Relaxed structures from a DFT study of the etch step *Zn + *OH + HBr(g) → *Zn-Br + H2O(g) (HBr turning OH into H2O) on hydroxylated wurtzite ZnO(10-10), with 3.0 terminal OH, 3.0 bridging OH and 3.0 H2O per nm²

They can include metastable forms, forms that only their symmetry keeps from distorting, and reference structures, such as a clean host or a free molecule. Many lattices were held, and may come from another functional. Learned potentials proposed many of the starting structures, and made any amorphous part.

A slab (1 Br, 33 H, 80 O and 64 Zn atoms), relaxed in r2SCAN+rVV10 with the first 88 atoms held:
178
Lattice="12.9027 0 0 0 10.3924 0 0 0 30" pbc="T T F"
H 1.854 4.167 6.003
H 8.318 4.17 6.008
H 1.847 9.373 6
H 8.319 9.37 6.008
H 6.069 4.037 6.57
H 12.515 4.037 6.569
H 6.075 9.238 6.571
H 12.517 9.236 6.568
O 1.286 4.003 6.761
O 5.088 4.026 6.765
O 7.744 4.007 6.762
O 11.533 4.026 6.764
O 1.282 9.206 6.76
O 5.092 9.226 6.764
O 7.747 9.205 6.763
O 11.533 9.224 6.76
H 4.942 3.122 7.176
H 11.389 3.121 7.174
H 4.946 8.321 7.171
H 11.388 8.32 7.169
H 1.544 2.453 7.562
H 7.999 2.456 7.565
H 1.546 7.647 7.561
H 8.002 7.651 7.565
O 4.84 1.925 8.349
O 11.291 1.925 8.347
Zn 1.596 5.087 8.326
Zn 8.048 5.091 8.327
O 4.841 7.121 8.347
O 11.292 7.121 8.347
Zn 1.595 10.286 8.326
Zn 8.048 10.287 8.33
Zn 4.858 0.016 8.387
Zn 11.307 0.016 8.384
O 1.598 1.899 8.387
O 8.049 1.902 8.389
Zn 4.857 5.212 8.388
Zn 11.308 5.212 8.388
O 1.599 7.095 8.386
O 8.051 7.097 8.39
Zn 3.285 2.573 9.286
Zn 6.37 2.577 9.334
Zn 9.738 2.574 9.289
Zn 12.822 2.575 9.333
O 3.223 4.545 9.29
O 9.675 4.546 9.292
Zn 3.287 7.769 9.285
Zn 6.372 7.772 9.333
Zn 9.739 7.77 9.288
Zn 12.823 7.772 9.332
O 3.223 9.742 9.289
O 9.676 9.742 9.292
O 0.008 4.541 9.365
O 6.46 4.542 9.366
O 0.007 9.737 9.365
O 6.46 9.737 9.367
O 3.217 1.942 11.145
O 9.669 1.943 11.146
O 3.217 7.139 11.144
O 9.669 7.139 11.147
O 0 1.941 11.18
O 6.451 1.942 11.181
Zn 0.002 5.164 11.217
Zn 3.221 5.161 11.169
Zn 6.453 5.164 11.218
Zn 9.673 5.161 11.171
O 0 7.138 11.18
O 6.451 7.138 11.181
Zn 0.001 10.359 11.217
Zn 3.221 10.357 11.169
Zn 6.452 10.36 11.218
Zn 9.673 10.357 11.171
Zn 1.617 2.58 12.08
Zn 4.825 2.575 12.082
Zn 8.068 2.58 12.08
Zn 11.278 2.576 12.082
O 1.624 4.546 12.136
O 4.824 4.545 12.131
O 8.075 4.546 12.136
O 11.277 4.545 12.132
Zn 1.617 7.776 12.079
Zn 4.826 7.771 12.081
Zn 8.068 7.777 12.08
Zn 11.279 7.772 12.082
O 1.623 9.742 12.136
O 4.824 9.74 12.131
O 8.075 9.743 12.136
O 11.276 9.74 12.132
O 1.608 1.96 13.954
O 4.847 1.957 13.953
O 8.052 1.958 13.952
O 11.294 1.955 13.955
Zn 1.622 5.184 13.996
Zn 4.839 5.18 13.992
Zn 8.067 5.184 13.994
Zn 11.296 5.183 13.984
O 1.611 7.155 13.963
O 4.844 7.154 13.963
O 8.067 7.154 13.952
O 11.309 7.155 13.963
Zn 1.626 10.378 13.996
Zn 4.848 10.374 13.988
Zn 8.072 10.381 13.993
Zn 11.304 10.372 13.987
Zn 0 2.578 14.906
Zn 3.228 2.594 14.874
Zn 6.452 2.566 14.923
Zn 9.668 2.575 14.879
O 6.457 4.547 14.925
O 0.004 4.559 14.933
O 3.227 4.57 14.945
O 9.683 4.551 14.918
Zn 0.012 7.762 14.939
Zn 3.226 7.758 14.913
Zn 6.463 7.777 14.906
Zn 9.683 7.769 14.894
O 0.012 9.739 14.924
O 3.235 9.732 14.911
O 9.683 9.744 14.91
O 6.463 9.755 14.934
O 3.252 1.948 16.708
O 9.655 1.948 16.726
O 9.688 7.138 16.742
O 12.88 1.946 16.773
O 6.454 1.963 16.804
Zn 3.295 5.184 16.818
Zn 6.4 5.172 16.781
Zn 9.763 5.172 16.769
Zn 12.831 5.174 16.794
O 0.019 7.148 16.833
O 6.468 7.145 16.772
O 3.212 7.153 16.792
Zn 3.336 10.377 16.757
Zn 6.4 10.38 16.801
Zn 9.758 10.371 16.761
Zn 12.824 10.366 16.782
Zn 1.631 2.426 17.716
Zn 4.824 2.625 17.729
Zn 11.261 2.594 17.695
O 1.615 4.452 17.656
O 8.081 4.503 17.706
Zn 4.855 7.821 17.711
O 8.081 9.693 17.706
O 1.629 9.757 17.657
Zn 8.076 2.499 17.784
O 4.855 4.544 17.771
O 11.298 4.517 17.792
Zn 1.627 7.743 17.798
Zn 8.083 7.687 17.764
Zn 11.28 7.819 17.755
O 4.856 9.725 17.756
O 11.287 9.726 17.753
H 8.118 5.08 18.525
H 1.669 10.264 18.513
H 8.132 10.252 18.531
H 1.45 4.621 18.613
H 4.738 0.544 18.949
H 11.195 0.531 18.945
H 4.898 5.679 18.883
H 11.101 5.733 18.91
O 1.961 1.436 19.324
O 8.379 1.389 19.333
O 11.031 1.441 19.336
O 4.579 1.45 19.344
O 4.941 6.597 19.329
O 8.339 6.583 19.327
O 10.97 6.624 19.351
H 10.046 1.438 19.527
H 3.58 1.461 19.514
H 9.983 6.645 19.542
H 12.422 4.261 19.659
H 4.103 6.698 19.823
H 7.707 6.721 20.04
H 7.815 1.546 20.096
H 1.431 1.725 20.074
O 0.398 4.22 20.07
Br 1.806 7.247 20.111
H 0.51 5.087 20.49

A slab (1 Br, 33 H, 80 O and 64 Zn atoms), relaxed in r2SCAN+rVV10 with the first 88 atoms held:
178
Lattice="12.9027 0 0 0 10.3924 0 0 0 30" pbc="T T F"
H 1.854 4.167 6.003
H 8.318 4.17 6.008
H 1.847 9.373 6
H 8.319 9.37 6.008
H 6.069 4.037 6.57
H 12.515 4.037 6.569
H 6.075 9.238 6.571
H 12.517 9.236 6.568
O 1.286 4.003 6.761
O 5.088 4.026 6.765
O 7.744 4.007 6.762
O 11.533 4.026 6.764
O 1.282 9.206 6.76
O 5.092 9.226 6.764
O 7.747 9.205 6.763
O 11.533 9.224 6.76
H 4.942 3.122 7.176
H 11.389 3.121 7.174
H 4.946 8.321 7.171
H 11.388 8.32 7.169
H 1.544 2.453 7.562
H 7.999 2.456 7.565
H 1.546 7.647 7.561
H 8.002 7.651 7.565
O 4.84 1.925 8.349
O 11.291 1.925 8.347
Zn 1.596 5.087 8.326
Zn 8.048 5.091 8.327
O 4.841 7.121 8.347
O 11.292 7.121 8.347
Zn 1.595 10.286 8.326
Zn 8.048 10.287 8.33
Zn 4.858 0.016 8.387
Zn 11.307 0.016 8.384
O 1.598 1.899 8.387
O 8.049 1.902 8.389
Zn 4.857 5.212 8.388
Zn 11.308 5.212 8.388
O 1.599 7.095 8.386
O 8.051 7.097 8.39
Zn 3.285 2.573 9.286
Zn 6.37 2.577 9.334
Zn 9.738 2.574 9.289
Zn 12.822 2.575 9.333
O 3.223 4.545 9.29
O 9.675 4.546 9.292
Zn 3.287 7.769 9.285
Zn 6.372 7.772 9.333
Zn 9.739 7.77 9.288
Zn 12.823 7.772 9.332
O 3.223 9.742 9.289
O 9.676 9.742 9.292
O 0.008 4.541 9.365
O 6.46 4.542 9.366
O 0.007 9.737 9.365
O 6.46 9.737 9.367
O 3.217 1.942 11.145
O 9.669 1.943 11.146
O 3.217 7.139 11.144
O 9.669 7.139 11.147
O 0 1.941 11.18
O 6.451 1.942 11.181
Zn 0.002 5.164 11.217
Zn 3.221 5.161 11.169
Zn 6.453 5.164 11.218
Zn 9.673 5.161 11.171
O 0 7.138 11.18
O 6.451 7.138 11.181
Zn 0.001 10.359 11.217
Zn 3.221 10.357 11.169
Zn 6.452 10.36 11.218
Zn 9.673 10.357 11.171
Zn 1.617 2.58 12.08
Zn 4.825 2.575 12.082
Zn 8.068 2.58 12.08
Zn 11.278 2.576 12.082
O 1.624 4.546 12.136
O 4.824 4.545 12.131
O 8.075 4.546 12.136
O 11.277 4.545 12.132
Zn 1.617 7.776 12.079
Zn 4.826 7.771 12.081
Zn 8.068 7.777 12.08
Zn 11.279 7.772 12.082
O 1.623 9.742 12.136
O 4.824 9.74 12.131
O 8.075 9.743 12.136
O 11.276 9.74 12.132
O 1.599 1.96 13.959
O 4.837 1.961 13.97
O 8.036 1.962 13.962
O 11.285 1.958 13.956
Zn 1.594 5.19 13.989
Zn 4.841 5.179 13.989
Zn 8.065 5.188 13.991
Zn 11.283 5.183 13.989
O 1.592 7.161 13.955
O 4.837 7.156 13.963
O 8.049 7.159 13.953
O 11.285 7.157 13.959
Zn 1.601 10.383 13.988
Zn 4.833 10.382 13.985
Zn 8.068 10.384 13.989
Zn 11.294 10.376 13.988
Zn 3.211 2.581 14.898
Zn 6.442 2.576 14.946
Zn 9.66 2.58 14.892
Zn 12.89 2.577 14.918
O 3.212 4.551 14.895
O 6.457 4.552 14.927
O 9.67 4.554 14.915
O 12.898 4.556 14.933
Zn 3.208 7.772 14.887
Zn 6.452 7.765 14.92
Zn 9.662 7.775 14.902
Zn 12.889 7.769 14.927
O 0.005 9.75 14.937
O 6.447 9.749 14.926
O 3.22 9.751 14.923
O 9.676 9.751 14.91
Zn 3.203 0.017 16.75
O 9.658 1.96 16.735
Zn 3.274 5.171 16.744
O 3.189 7.149 16.737
O 9.652 7.142 16.742
O 3.208 1.959 16.763
O 6.437 1.952 16.842
O 12.894 1.951 16.79
Zn 6.417 5.169 16.792
Zn 9.748 5.178 16.772
Zn 12.822 5.179 16.8
O 6.468 7.152 16.799
O 12.89 7.152 16.801
Zn 6.476 10.39 16.762
Zn 9.777 10.391 16.764
Zn 12.829 10.37 16.802
O 4.818 9.647 17.63
Zn 4.814 2.626 17.749
Zn 11.264 2.615 17.729
O 1.61 4.508 17.707
O 4.833 4.543 17.687
O 8.074 4.497 17.727
Zn 4.825 7.648 17.727
Zn 11.255 7.807 17.73
O 1.613 9.693 17.736
O 8.099 9.692 17.671
Zn 1.59 2.515 17.783
Zn 8.084 2.495 17.832
O 11.283 4.524 17.751
Zn 1.599 7.682 17.796
Zn 8.077 7.702 17.828
O 11.294 9.716 17.752
H 1.657 5.078 18.531
H 8.151 10.23 18.513
H 8.118 5.067 18.551
H 5.002 9.848 18.599
H 1.647 10.269 18.555
H 11.234 0.525 18.942
H 4.69 5.619 18.92
H 11.18 5.713 18.936
O 1.858 1.391 19.333
O 8.497 1.382 19.324
O 11.094 1.432 19.345
O 4.557 6.525 19.345
O 1.895 6.563 19.335
O 8.377 6.573 19.348
O 11.029 6.619 19.343
H 10.043 6.623 19.541
H 10.103 1.431 19.553
H 3.417 1.7 19.633
O 4.388 1.974 19.581
H 3.58 6.559 19.556
H 4.92 1.231 19.962
H 7.854 1.263 20.036
H 1.258 1.534 20.072
H 1.335 6.718 20.101
H 7.832 6.799 20.111
Br 6.015 9.748 20.419

A slab (1 Br, 33 H, 80 O and 64 Zn atoms), relaxed in r2SCAN+rVV10 with the first 88 atoms held:
178
Lattice="12.9027 0 0 0 10.3924 0 0 0 30" pbc="T T F"
H 1.854 4.167 6.003
H 8.318 4.17 6.008
H 1.847 9.373 6
H 8.319 9.37 6.008
H 6.069 4.037 6.57
H 12.515 4.037 6.569
H 6.075 9.238 6.571
H 12.517 9.236 6.568
O 1.286 4.003 6.761
O 5.088 4.026 6.765
O 7.744 4.007 6.762
O 11.533 4.026 6.764
O 1.282 9.206 6.76
O 5.092 9.226 6.764
O 7.747 9.205 6.763
O 11.533 9.224 6.76
H 4.942 3.122 7.176
H 11.389 3.121 7.174
H 4.946 8.321 7.171
H 11.388 8.32 7.169
H 1.544 2.453 7.562
H 7.999 2.456 7.565
H 1.546 7.647 7.561
H 8.002 7.651 7.565
O 4.84 1.925 8.349
O 11.291 1.925 8.347
Zn 1.596 5.087 8.326
Zn 8.048 5.091 8.327
O 4.841 7.121 8.347
O 11.292 7.121 8.347
Zn 1.595 10.286 8.326
Zn 8.048 10.287 8.33
Zn 4.858 0.016 8.387
Zn 11.307 0.016 8.384
O 1.598 1.899 8.387
O 8.049 1.902 8.389
Zn 4.857 5.212 8.388
Zn 11.308 5.212 8.388
O 1.599 7.095 8.386
O 8.051 7.097 8.39
Zn 3.285 2.573 9.286
Zn 6.37 2.577 9.334
Zn 9.738 2.574 9.289
Zn 12.822 2.575 9.333
O 3.223 4.545 9.29
O 9.675 4.546 9.292
Zn 3.287 7.769 9.285
Zn 6.372 7.772 9.333
Zn 9.739 7.77 9.288
Zn 12.823 7.772 9.332
O 3.223 9.742 9.289
O 9.676 9.742 9.292
O 0.008 4.541 9.365
O 6.46 4.542 9.366
O 0.007 9.737 9.365
O 6.46 9.737 9.367
O 3.217 1.942 11.145
O 9.669 1.943 11.146
O 3.217 7.139 11.144
O 9.669 7.139 11.147
O 0 1.941 11.18
O 6.451 1.942 11.181
Zn 0.002 5.164 11.217
Zn 3.221 5.161 11.169
Zn 6.453 5.164 11.218
Zn 9.673 5.161 11.171
O 0 7.138 11.18
O 6.451 7.138 11.181
Zn 0.001 10.359 11.217
Zn 3.221 10.357 11.169
Zn 6.452 10.36 11.218
Zn 9.673 10.357 11.171
Zn 1.617 2.58 12.08
Zn 4.825 2.575 12.082
Zn 8.068 2.58 12.08
Zn 11.278 2.576 12.082
O 1.624 4.546 12.136
O 4.824 4.545 12.131
O 8.075 4.546 12.136
O 11.277 4.545 12.132
Zn 1.617 7.776 12.079
Zn 4.826 7.771 12.081
Zn 8.068 7.777 12.08
Zn 11.279 7.772 12.082
O 1.623 9.742 12.136
O 4.824 9.74 12.131
O 8.075 9.743 12.136
O 11.276 9.74 12.132
O 8.073 1.961 13.95
O 1.631 1.958 13.971
O 4.852 1.96 13.966
O 11.313 1.958 13.958
Zn 1.612 5.18 13.996
Zn 4.826 5.181 13.989
Zn 8.088 5.196 13.986
Zn 11.321 5.182 13.989
O 1.606 7.152 13.952
O 4.84 7.158 13.962
O 8.07 7.166 13.955
O 11.313 7.155 13.96
Zn 1.61 10.375 13.998
Zn 4.844 10.38 13.987
Zn 8.072 10.386 13.986
Zn 11.302 10.375 13.989
Zn 3.242 2.549 14.939
Zn 0.018 2.562 14.933
Zn 6.47 2.595 14.891
Zn 9.693 2.584 14.879
O 0.015 4.544 14.948
O 3.22 4.524 14.912
O 6.467 4.569 14.902
O 9.693 4.557 14.909
Zn 3.21 7.787 14.891
Zn 6.46 7.773 14.9
Zn 9.696 7.778 14.886
O 12.901 9.746 14.923
O 3.24 9.766 14.927
O 6.46 9.754 14.941
O 9.672 9.754 14.917
Zn 0.017 7.768 14.952
O 9.679 1.957 16.732
O 3.199 7.144 16.726
O 9.682 7.165 16.737
Zn 6.452 0.037 16.762
O 0.025 1.939 16.808
O 3.281 1.936 16.833
O 6.501 1.977 16.766
Zn 3.269 5.183 16.754
Zn 6.41 5.193 16.758
Zn 9.798 5.2 16.753
Zn 12.861 5.177 16.818
O 0.009 7.136 16.817
O 6.478 7.176 16.783
Zn 3.141 10.347 16.801
Zn 12.881 10.322 16.825
Zn 9.773 10.385 16.759
Zn 8.118 2.577 17.735
Zn 11.306 2.608 17.718
Zn 4.882 2.653 17.724
O 1.633 4.485 17.741
O 4.847 4.566 17.681
O 8.094 4.564 17.682
Zn 4.816 7.67 17.689
Zn 11.299 7.815 17.734
O 1.587 9.694 17.711
O 4.856 9.665 17.669
O 8.068 9.721 17.748
Zn 1.638 2.511 17.776
O 11.301 4.517 17.757
Zn 8.097 7.688 17.775
Zn 1.63 7.777 17.837
O 11.275 9.726 17.755
H 1.689 5.096 18.548
H 8.131 5.126 18.512
H 4.708 9.878 18.64
H 8.092 10.185 18.61
H 1.519 0.364 18.824
H 11.157 0.486 18.896
H 4.742 5.661 18.917
H 11.188 5.712 18.938
O 1.524 1.269 19.325
O 10.971 1.394 19.307
O 1.945 6.534 19.293
O 4.62 6.569 19.338
O 8.367 6.602 19.341
O 11.036 6.619 19.342
O 8.13 1.611 19.42
H 9.998 1.395 19.458
H 3.639 6.606 19.542
H 10.056 6.63 19.543
H 6.408 1.786 19.555
O 5.452 2.063 19.55
H 2.256 1.137 19.962
H 4.952 1.324 19.999
H 1.449 6.714 20.098
H 7.777 6.758 20.085
H 8.229 2.11 20.238
Br 3.954 9.951 20.609

A slab (1 Br, 31 H, 79 O and 64 Zn atoms), relaxed in r2SCAN+rVV10 with the first 88 atoms held:
175
Lattice="12.9027 0 0 0 10.3924 0 0 0 30" pbc="T T F"
H 1.854 4.167 6.003
H 8.318 4.17 6.008
H 1.847 9.373 6
H 8.319 9.37 6.008
H 6.069 4.037 6.57
H 12.515 4.037 6.569
H 6.075 9.238 6.571
H 12.517 9.236 6.568
O 1.286 4.003 6.761
O 5.088 4.026 6.765
O 7.744 4.007 6.762
O 11.533 4.026 6.764
O 1.282 9.206 6.76
O 5.092 9.226 6.764
O 7.747 9.205 6.763
O 11.533 9.224 6.76
H 4.942 3.122 7.176
H 11.389 3.121 7.174
H 4.946 8.321 7.171
H 11.388 8.32 7.169
H 1.544 2.453 7.562
H 7.999 2.456 7.565
H 1.546 7.647 7.561
H 8.002 7.651 7.565
O 4.84 1.925 8.349
O 11.291 1.925 8.347
Zn 1.596 5.087 8.326
Zn 8.048 5.091 8.327
O 4.841 7.121 8.347
O 11.292 7.121 8.347
Zn 1.595 10.286 8.326
Zn 8.048 10.287 8.33
Zn 4.858 0.016 8.387
Zn 11.307 0.016 8.384
O 1.598 1.899 8.387
O 8.049 1.902 8.389
Zn 4.857 5.212 8.388
Zn 11.308 5.212 8.388
O 1.599 7.095 8.386
O 8.051 7.097 8.39
Zn 3.285 2.573 9.286
Zn 6.37 2.577 9.334
Zn 9.738 2.574 9.289
Zn 12.822 2.575 9.333
O 3.223 4.545 9.29
O 9.675 4.546 9.292
Zn 3.287 7.769 9.285
Zn 6.372 7.772 9.333
Zn 9.739 7.77 9.288
Zn 12.823 7.772 9.332
O 3.223 9.742 9.289
O 9.676 9.742 9.292
O 0.008 4.541 9.365
O 6.46 4.542 9.366
O 0.007 9.737 9.365
O 6.46 9.737 9.367
O 3.217 1.942 11.145
O 9.669 1.943 11.146
O 3.217 7.139 11.144
O 9.669 7.139 11.147
O 0 1.941 11.18
O 6.451 1.942 11.181
Zn 0.002 5.164 11.217
Zn 3.221 5.161 11.169
Zn 6.453 5.164 11.218
Zn 9.673 5.161 11.171
O 0 7.138 11.18
O 6.451 7.138 11.181
Zn 0.001 10.359 11.217
Zn 3.221 10.357 11.169
Zn 6.452 10.36 11.218
Zn 9.673 10.357 11.171
Zn 1.617 2.58 12.08
Zn 4.825 2.575 12.082
Zn 8.068 2.58 12.08
Zn 11.278 2.576 12.082
O 1.624 4.546 12.136
O 4.824 4.545 12.131
O 8.075 4.546 12.136
O 11.277 4.545 12.132
Zn 1.617 7.776 12.079
Zn 4.826 7.771 12.081
Zn 8.068 7.777 12.08
Zn 11.279 7.772 12.082
O 1.623 9.742 12.136
O 4.824 9.74 12.131
O 8.075 9.743 12.136
O 11.276 9.74 12.132
O 1.599 1.961 13.956
O 4.839 1.957 13.957
O 8.05 1.961 13.954
O 11.292 1.958 13.958
Zn 1.609 5.186 13.994
Zn 4.838 5.182 13.987
Zn 8.066 5.185 13.992
Zn 11.294 5.178 13.988
O 1.604 7.157 13.962
O 4.835 7.156 13.963
O 8.057 7.155 13.951
O 11.298 7.151 13.958
Zn 1.609 10.38 13.995
Zn 4.835 10.375 13.987
Zn 8.061 10.384 13.992
Zn 11.29 10.377 13.987
Zn 3.217 2.584 14.881
Zn 6.447 2.567 14.921
Zn 9.666 2.576 14.89
Zn 12.896 2.576 14.92
O 6.453 4.547 14.921
O 0.005 4.557 14.943
O 3.221 4.562 14.929
O 9.676 4.55 14.913
Zn 3.216 7.765 14.91
Zn 6.456 7.777 14.906
Zn 9.674 7.772 14.889
Zn 12.899 7.765 14.928
O 0 9.744 14.927
O 3.222 9.739 14.914
O 9.673 9.746 14.909
O 6.452 9.756 14.931
O 9.666 1.942 16.734
O 3.232 1.955 16.728
O 9.677 7.146 16.735
O 12.889 1.947 16.792
O 6.454 1.96 16.803
Zn 3.307 5.18 16.784
Zn 6.409 5.173 16.776
Zn 9.764 5.18 16.765
Zn 12.825 5.18 16.809
O 3.211 7.149 16.783
O 6.46 7.147 16.772
O 0.01 7.152 16.815
Zn 3.32 10.38 16.759
Zn 6.394 10.377 16.797
Zn 9.761 10.368 16.762
Zn 12.823 10.365 16.789
Zn 4.827 2.623 17.724
Zn 11.265 2.613 17.726
O 1.621 4.464 17.701
O 8.078 4.499 17.7
Zn 4.849 7.82 17.707
O 1.628 9.731 17.677
O 8.075 9.695 17.703
Zn 1.621 2.443 17.751
Zn 8.083 2.495 17.782
O 4.853 4.542 17.758
O 11.288 4.522 17.76
Zn 1.619 7.73 17.787
Zn 8.079 7.69 17.763
Zn 11.274 7.804 17.758
O 4.846 9.727 17.755
O 11.287 9.716 17.754
H 8.116 5.078 18.518
H 1.678 10.268 18.517
H 8.127 10.255 18.528
H 1.627 4.88 18.588
H 4.747 0.528 18.93
H 11.193 0.51 18.927
H 4.9 5.674 18.864
H 11.151 5.72 18.974
O 1.95 1.397 19.334
O 4.597 1.433 19.339
O 8.384 1.389 19.334
O 11.045 1.417 19.337
O 4.924 6.589 19.323
O 8.324 6.574 19.317
O 10.967 6.627 19.355
H 3.611 1.439 19.534
H 10.063 1.424 19.535
H 9.981 6.621 19.531
H 4.074 6.654 19.802
H 7.698 6.711 20.035
Br 1.698 6.833 19.989
H 1.377 1.546 20.093
H 7.82 1.549 20.097

A slab (1 Br, 31 H, 79 O and 64 Zn atoms), relaxed in r2SCAN+rVV10 with the first 88 atoms held:
175
Lattice="12.9027 0 0 0 10.3924 0 0 0 30" pbc="T T F"
H 1.854 4.167 6.003
H 8.318 4.17 6.008
H 1.847 9.373 6
H 8.319 9.37 6.008
H 6.069 4.037 6.57
H 12.515 4.037 6.569
H 6.075 9.238 6.571
H 12.517 9.236 6.568
O 1.286 4.003 6.761
O 5.088 4.026 6.765
O 7.744 4.007 6.762
O 11.533 4.026 6.764
O 1.282 9.206 6.76
O 5.092 9.226 6.764
O 7.747 9.205 6.763
O 11.533 9.224 6.76
H 4.942 3.122 7.176
H 11.389 3.121 7.174
H 4.946 8.321 7.171
H 11.388 8.32 7.169
H 1.544 2.453 7.562
H 7.999 2.456 7.565
H 1.546 7.647 7.561
H 8.002 7.651 7.565
O 4.84 1.925 8.349
O 11.291 1.925 8.347
Zn 1.596 5.087 8.326
Zn 8.048 5.091 8.327
O 4.841 7.121 8.347
O 11.292 7.121 8.347
Zn 1.595 10.286 8.326
Zn 8.048 10.287 8.33
Zn 4.858 0.016 8.387
Zn 11.307 0.016 8.384
O 1.598 1.899 8.387
O 8.049 1.902 8.389
Zn 4.857 5.212 8.388
Zn 11.308 5.212 8.388
O 1.599 7.095 8.386
O 8.051 7.097 8.39
Zn 3.285 2.573 9.286
Zn 6.37 2.577 9.334
Zn 9.738 2.574 9.289
Zn 12.822 2.575 9.333
O 3.223 4.545 9.29
O 9.675 4.546 9.292
Zn 3.287 7.769 9.285
Zn 6.372 7.772 9.333
Zn 9.739 7.77 9.288
Zn 12.823 7.772 9.332
O 3.223 9.742 9.289
O 9.676 9.742 9.292
O 0.008 4.541 9.365
O 6.46 4.542 9.366
O 0.007 9.737 9.365
O 6.46 9.737 9.367
O 3.217 1.942 11.145
O 9.669 1.943 11.146
O 3.217 7.139 11.144
O 9.669 7.139 11.147
O 0 1.941 11.18
O 6.451 1.942 11.181
Zn 0.002 5.164 11.217
Zn 3.221 5.161 11.169
Zn 6.453 5.164 11.218
Zn 9.673 5.161 11.171
O 0 7.138 11.18
O 6.451 7.138 11.181
Zn 0.001 10.359 11.217
Zn 3.221 10.357 11.169
Zn 6.452 10.36 11.218
Zn 9.673 10.357 11.171
Zn 1.617 2.58 12.08
Zn 4.825 2.575 12.082
Zn 8.068 2.58 12.08
Zn 11.278 2.576 12.082
O 1.624 4.546 12.136
O 4.824 4.545 12.131
O 8.075 4.546 12.136
O 11.277 4.545 12.132
Zn 1.617 7.776 12.079
Zn 4.826 7.771 12.081
Zn 8.068 7.777 12.08
Zn 11.279 7.772 12.082
O 1.623 9.742 12.136
O 4.824 9.74 12.131
O 8.075 9.743 12.136
O 11.276 9.74 12.132
O 1.604 1.962 13.956
O 4.848 1.955 13.957
O 8.05 1.959 13.955
O 11.286 1.959 13.958
Zn 1.617 5.189 13.99
Zn 4.85 5.18 13.989
Zn 8.057 5.181 13.996
Zn 11.282 5.182 13.986
O 1.617 7.16 13.959
O 4.848 7.155 13.965
O 8.06 7.152 13.953
O 11.294 7.155 13.958
Zn 1.622 10.382 13.992
Zn 4.854 10.373 13.989
Zn 8.063 10.381 13.994
Zn 11.281 10.378 13.987
Zn 3.227 2.585 14.876
Zn 6.453 2.566 14.935
Zn 9.661 2.576 14.897
Zn 12.895 2.575 14.908
O 6.452 4.545 14.935
O 0.004 4.555 14.922
O 3.225 4.563 14.924
O 9.674 4.552 14.917
Zn 0.003 7.778 14.9
Zn 3.232 7.765 14.907
Zn 6.464 7.768 14.928
Zn 9.668 7.77 14.899
O 3.231 9.739 14.909
O 6.461 9.749 14.941
O 9.673 9.745 14.921
O 0.003 9.755 14.92
O 9.665 1.948 16.742
O 3.233 1.957 16.724
O 9.691 7.145 16.748
O 6.459 1.946 16.812
O 12.883 1.967 16.789
Zn 3.314 5.182 16.775
Zn 6.413 5.16 16.808
Zn 9.711 5.172 16.776
Zn 12.822 5.185 16.769
O 6.47 7.14 16.791
O 0.026 7.154 16.778
O 3.217 7.151 16.783
Zn 3.333 10.384 16.751
Zn 6.413 10.365 16.812
Zn 9.75 10.374 16.774
Zn 12.821 10.384 16.776
Zn 1.625 2.449 17.739
Zn 4.833 2.616 17.728
Zn 11.26 2.628 17.722
O 1.611 4.476 17.691
O 8.07 4.493 17.714
Zn 1.624 7.751 17.741
Zn 4.864 7.818 17.723
Zn 11.28 7.823 17.689
O 1.627 9.747 17.663
O 8.086 9.667 17.725
Zn 8.079 2.517 17.804
O 4.838 4.531 17.762
O 11.286 4.549 17.756
Zn 8.084 7.66 17.832
O 4.848 9.724 17.753
O 11.296 9.729 17.755
H 8.112 5.169 18.533
H 8.135 10.236 18.545
H 1.675 10.281 18.505
H 1.612 4.882 18.579
H 11.257 5.655 18.833
H 4.739 0.518 18.93
H 11.204 0.535 18.932
H 4.849 5.674 18.895
O 1.933 1.405 19.328
O 4.588 1.425 19.339
O 8.398 1.376 19.331
O 11.046 1.44 19.34
O 8.157 6.424 19.283
O 4.834 6.595 19.327
O 11.226 6.573 19.306
H 3.605 1.434 19.534
H 10.058 1.436 19.527
H 8.986 6.494 19.771
H 12.051 6.642 19.818
H 3.993 6.653 19.812
Br 1.577 6.909 20.001
H 7.849 1.535 20.105
H 1.35 1.552 20.079
